Simulation summary

With rev-vdW-DF2, we obtain for the band of the antisymmetric Si-O stretch of OH bonded to Si (one mode per cell) at the reacting site before the step Si-O-H* + HfCl4 → Si-O-HfCl3* + HCl (earlier: SiCl4 binds at O-H and loses Cl as HCl, then H2O replaces the grafted group's Cl with OH, releasing HCl (three times)) on α-cristobalite SiO2(101) slab bearing 4.9 single silanols (≡Si-OH) per square nanometer of surface (1.6 nm² cell) (remark: not checked against measurements) an infrared intensity per cell for polarization perpendicular to the surface of 46 km/mol.